Zr<sub>2</sub>Cu<sub>2</sub>SiGeAs<sub>2</sub> [P-4m2] by DFT-r2SCAN => alloy formation enthalpy from the P4/nmm parent compounds ZrCuGeAs and ZrCuSiAs 2.494 meV atom⁻¹